Computed values

PBEsol on HSE06 geometries run on α-Al2O3 (space group R-3c), Zn on Al's site next to Zn on Al's site, charge 0, spin 1, about Ci symmetry (remark: HSE06, which gave the structure, may spread the hole too far) finished: integrated spin density summed over all Al sites = 0.00 electrons, integrated spin density summed over all O sites = 1.76 electrons, integrated spin density summed over all Zn sites = 0.24 electrons